DFT results

compound; symmetry; theory; enthalpy of formation [eV per atom]
Ga4AlBN6; P3m1; PET-OMat-S (machine-learned potential); -0.60